Simulation summary

[r2SCAN] InGaZnO4 in a low-density amorphous state at 5.53 g/cm³, 96 O atoms, defect-free, quenched sample 1 (remark: not checked against measurements; a learned potential made the glass): average initial-state O 1s binding energy shift of the 3 atoms bonded to 3 In and 1 Ga, relative to the average over all O atoms = 0.00 eV, average initial-state O 1s binding energy shift of the 7 atoms bonded to 3 In and 1 Zn, relative to the average over all O atoms = -0.04 eV, average initial-state O 1s binding energy shift of the 10 atoms bonded to 1 In and 2 Ga, relative to the average over all O atoms = 0.04 eV, mean O 1s core-level binding-energy shift for the 5 sites with 1 In, 2 Ga and 1 Zn nearest neighbors (initial state, relative to the mean of all O sites) = 0.43 eV, mean O 1s core-level binding-energy shift for the 17 sites with 1 In, 1 Ga and 1 Zn nearest neighbors (initial state, relative to the mean of all O sites) = -0.31 eV, mean O 1s core-level binding-energy shift for the 7 sites with 1 In, 1 Ga and 2 Zn nearest neighbors (initial state, relative to the mean of all O sites) = 0.12 eV